Simulation summary

| Formula | Symmetry | System | Method | DOS within ~0.2 eV of E_F [states/eV per atom] |
|---|---|---|---|---|
| Cu2Ag3 | R-3m | (11-20) face, 11.1 Å thick film | HSE06 | 0.265 |
| BiZnBaSb | I4/mmm | (100) face, 6.8 Å thick film | PBEsol | 0.557 |